DFT results

Compound; Space group; Theory; Mean atomic volume [Å3/atom]
NH4CuWSe4; P1; r2SCAN+rVV10; 17.3
SrCo6Ga12; R-3m; r2SCAN; 15.2
Zr₃Cu₄Sn₂; P6̄2m; r2SCAN; 17.7
Rb₄PbCu₃F₁₂; Im3̄m; r2SCAN+U; 15.5
TlCu₂ZrF₈; C2/m; r2SCAN+U; 16.1
CaIrPtGa₂; P4/nmm; r2SCAN; 18.3
YPtSn₃; I4mm; r2SCAN; 25.4
Sc3Cu3GeSi2; P-62m; r2SCAN; 15.7